{"formula": "a free-standing (111) film of 6 cation layers cut from polar orthorhombic (Pca21) Hf0.5Zr0.5O2", "case": "polar axis c, Hf and Zr in alternate planes, with 1 × (OH⁻ added on the positive face and H⁺ added on the negative face), doped with 2 La for Hf and 1 O vacancy per 45 Å² cell, dopants in the outermost cation layer at the polarization's positive face", "xc": "r2SCAN on r2SCAN+rVV10 geometries", "remark": "not checked against measurements", "La solution energy with hexagonal La₂O₃ as reactant and monoclinic HfO₂ as product [eV per La]": -1.029}
{"formula": "slab model of the orthorhombic Pca21 ZrO₂ (111) surface (free-standing, 6 cation layers)", "case": "polar axis c, with 1 × (OH⁻ added on the positive face and H⁺ added on the negative face), doped with 1 La for Zr and 1 interstitial H per 46 Å² cell, dopants in the outermost cation layer at the polarization's negative face", "xc": "one-shot HSE06 on r2SCAN+rVV10 orbitals and geometries", "remark": "not checked against measurements", "ΔE_sol (host + hexagonal La₂O₃ + H₂O → doped host + monoclinic ZrO₂) [eV per La]": -1.641}